With B3LYP-D4/C-PCM, we obtain for the intermediate in the aqueous cleavage of the Si-C bond of SiF3-C6H5 (a cluster model of a low-k film, as made or after a plasma) by HF (3 further explicit waters, etchant at 1 mol/L, associative path; at this point: adduct) a d(Si–C) for the bond to the leaving group of 1.864 Å.
Calculations on the second transition state in the aqueous cleavage of the Si-C bond of SiF3-CH3 (a cluster model of a low-k organosilicate) by F⁻ (6 further explicit waters, etchant at 1 mol/L, associative path; at this point: Si-O forms) with B3LYP-D4/C-PCM (remark: the vibrations don't confirm a saddle) yield a d(Si–C) for the bond to the leaving group of 1.859 Å, an imaginary frequency magnitude of 22 cm^-1, an internuclear distance of the nascent Si–O bond of 2.846 Å and an angle between the forming bond and the leaving-group bond of 179 °.
With ωB97X-D3(BJ), we obtain for the transition state of the gas-phase reaction Mo(MeCp)(CO)2(NO) + SiH(OSiH3)3 → MoH(CO)2(NO) + Si(OSiH3)3(cyclo[C(CH3)CHCHCHCH]) (singlet path; second reactant: a molecular model of a hydride; surface modeled: silica) a distance between the Si and C atoms of the bond being made of 2.03 Å and a Mayer bond order of the developing silicon–carbon bond of 0.72.
Calculations on the protonolysis reaction SiF2(CH3)2(g) + HF(g) → SiF3CH3(g) + CH4(g) with ωB97X-D3(BJ) yield a first reactant's reacting Si–C bond length of 1.85 Å, a BO_Mayer(Si–C) of the reacting bond in reactant 1 of 1.15, a net charge on the Si atom in reactant 1 by Hirshfeld partitioning of 0.52 e, a length of the reacting H–F bond in the second reactant of 0.93 Å and a second-reactant Mayer bond order for the H–F bond that undergoes reaction of 0.97.
Calculations on the first intermediate in the aqueous cleavage of the Si-C bond of SiF3-CH=CH2 (a cluster model of a low-k film, as made or after a plasma) by HF2⁻ (3 further explicit waters, etchant at 1 mol/L, associative path; at this point: adduct) with B3LYP-D4/C-PCM yield a d(Si–C) for the bond to the leaving group of 1.864 Å.